Calculated properties

Sn3CdO4 (P21/m) was studied in r2SCAN+D3(BJ), where its lattice constant a equals 7.355 Å, its lattice constant b equals 4.019 Å and its lattice constant c equals 9.399 Å.
MoV3 (Fm-3m) was studied in r²SCAN, where its density of states within about 0.4 eV of the Fermi level equals 1.363 states/eV per atom.